First-principles data

DFT (r2SCAN) run on CuInTe2 (I-42d) finished: E_f = -0.4 eV atom⁻¹; vs lab value: formation enthalpy -107.1 kJ/mol, or -0.2775 eV/atom
DFT-PBE run on ScYAlN3 (No. 9) finished: E_f = -1.5 eV atom⁻¹
MACE-MPA-0 (machine-learned potential) run on BaLiAgGeSe4 (No. 82) finished: E_f = -0.9 eV atom⁻¹
PBE+D3 run on Si6C3Sn2Ge (Cm) (remark: doubtful: it includes the strain energy of another functional's geometry) finished: E_f = 0.4 eV atom⁻¹
PW91 run on PtPdSi (No. 119) (remark: doubtful: it includes the strain energy of another functional's geometry) finished: E_f = -0.6 eV atom⁻¹
MACE-MPA-0 (machine-learned potential) run on MgSiTe3 (No. 160), ultrathin sheet, 1 layer thick (remark: doubtful: it includes the strain energy of another functional's geometry) finished: E_f = -0.2 eV atom⁻¹
rev-vdW-DF2 run on SnPtSe4 (No. 10), ultrathin sheet, 1 layer thick (remark: doubtful: it includes the strain energy of another functional's geometry) finished: E_f = -0.2 eV atom⁻¹
PW91 run on tetragonal WSi2 (remark: doubtful: it includes the strain energy of another functional's geometry) finished: E_f = -0.3 eV atom⁻¹; vs lab value: formation enthalpy -91.8 kJ/mol